tetragonal Rh14CuAl (space group P4/mmm) / DFT (r2SCAN) / E_f -0.10 eV atom⁻¹
orthorhombic CsSmGeSe4 (space group P212121) / r2SCAN+rVV10 / E_f -1.37 eV atom⁻¹
monoclinic ScNi3Zn9 (space group C2/m) / DFT (r2SCAN) / E_f -0.27 eV atom⁻¹
cubic HfFe4Pd (space group F-43m) / DFT (r2SCAN) / E_f -0.17 eV atom⁻¹
tetragonal BaSr2LaRh (space group P4/mmm) / DFT (r2SCAN) / E_f -0.22 eV atom⁻¹
triclinic NiV9O15 (space group P-1) / r2SCAN+U / E_f -2.40 eV atom⁻¹
Pt3CuAu2 (space group P-3m1) / DFT (r2SCAN) / E_f -0.05 eV atom⁻¹
rhombohedral Rb4EuBr6 (space group R-3c) / r2SCAN+rVV10 / E_f -2.08 eV atom⁻¹
TlNpS2F (space group P21/m) / r2SCAN+rVV10 / E_f -1.93 eV atom⁻¹
Ti4V2C3S3 (space group C2/c) / DFT (r2SCAN) / E_f -1.24 eV atom⁻¹
orthorhombic Nb2FeRh5 (space group Pbam) / DFT (r2SCAN) / E_f -0.49 eV atom⁻¹
C12H12N6O8 (space group P21/c) / r2SCAN+rVV10 / E_f -0.42 eV atom⁻¹
tetragonal Mg2Ag (space group I4/mmm) / DFT (r2SCAN) / E_f -0.15 eV atom⁻¹
CeRuAsH (space group P4/nmm) / DFT (r2SCAN) / E_f -0.89 eV atom⁻¹
monoclinic Pu2OCl3 (space group C2/m) / r2SCAN+U / E_f -2.72 eV atom⁻¹
tetragonal Hf2FePdSb2 (space group I-42d) / DFT (r2SCAN) / E_f -0.63 eV atom⁻¹
tetragonal YPt4In6 (space group I-42m) / DFT (r2SCAN) / E_f -0.71 eV atom⁻¹
Ti3Fe5B2 (space group P4/mbm) / DFT (r2SCAN) / E_f -0.30 eV atom⁻¹
orthorhombic Ba2Sr2La2Cu6O13 (space group Fmm2) / r2SCAN+U / E_f -2.11 eV atom⁻¹
hexagonal CoRu7 (space group P-6m2) / DFT (r2SCAN) / E_f 0.08 eV atom⁻¹
monoclinic ThIBr (space group P21/m) / r2SCAN+rVV10 / E_f -1.43 eV atom⁻¹
hexagonal Ca3Ag5 (space group P-62m) / DFT (r2SCAN) / E_f -0.26 eV atom⁻¹
monoclinic Na4EuSi2Se6 (space group C2) / r2SCAN+rVV10 / E_f -1.26 eV atom⁻¹
tetragonal La8GaBi5 (space group I-4) / r2SCAN+rVV10 / E_f -1.04 eV atom⁻¹
orthorhombic HoYAg2Te4 (space group Cmm2) / r2SCAN+rVV10 / E_f -1.08 eV atom⁻¹
triclinic C19H11NO2RuS (space group P-1) / r2SCAN+rVV10 / E_f -0.07 eV atom⁻¹
trigonal Ba3Pt4Zn2In2 (space group P-3m1) / DFT (r2SCAN) / E_f -0.71 eV atom⁻¹
monoclinic AgSn (space group P21/m) / DFT (r2SCAN) / E_f 0.12 eV atom⁻¹
orthorhombic CuZrTiO5 (space group P212121) / r2SCAN+U / E_f -2.86 eV atom⁻¹
orthorhombic Cs3B3O4(OH)4·2H2O (space group Cmc21) / DFT (r2SCAN) / E_f -1.78 eV atom⁻¹
rhombohedral Mg6RuZn12 (space group R-3) / DFT (r2SCAN) / E_f -0.09 eV atom⁻¹
ZnPaBr6 (space group C2/m) / r2SCAN+rVV10 / E_f -1.36 eV atom⁻¹